Calculated properties

formula & space group & system & functional & remark & result \\
\hline
RbLaSTe & #160 & - & WC & - & calculated smallest direct gap 2.053 eV \\
ZrRhAg2 & I4/mmm & - & BEEF-vdW & without LO-TO splitting & highest zone-center phonon 190 cm-1 \\
ordered Mg$_{0.5}$Zn$_{0.5}$Se & #115 & at 6 GPa & PBEsol+D3(BJ) & - & volume 21.6 Å³/atom \\
Ni$_{3}$Ge & #194 & - & r²SCAN & - & volume 11.0 Å³/atom \\
Mg$_{3}$BeS$_{4}$ & #166 & - & HSE & - & calculated band gap 3.18 eV \\
Sr2Zn3CdO6 & C2 & - & r²SCAN & doubtful & hole mass (harmonic mean over directions) 1.108 m_e \\
In2Ga2AlAs5 & Imm2 & - & HSE & - & calculated band gap 1.10 eV \\
SbInS$_{3}$ & #161 & - & EV93 & - & mean electronic relative permittivity 9.810; long-wavelength refractive index (mean over directions) 3.132 \\